We ran r²SCAN on an O atom (bonded to 3 Ga at 1.80 to 2.07 Å) in amorphous Ga-Zn-O with Ga:Zn = 2:1 (defect-free, quenched sample 5) (remark: such values missed their lab check; a learned potential made the glass; the sign means little, as η is near 1) and found that its C_Q(¹⁷O) is 5.83 MHz and its asymmetry η_Q of the quadrupole coupling tensor is 0.91.
We ran HSE06 on r2SCAN geometries on a Ga atom (bonded to 5 O; 2.63 Å from the defect) at an O vacancy holding one H (charge +1; as H on metal; the missing O was bonded to 2 In and 2 Ga; nearest metals Ga at 1.6 Å, In at 2.2 Å, In at 2.3 Å, Ga at 2.6 Å and Ga at 3.6 Å) in amorphous In-Ga-O with In:Ga = 1:1 (remark: such values missed their lab check; a learned potential made the glass) and found that its gallium-71 quadrupolar coupling C_Q is 23.7 MHz.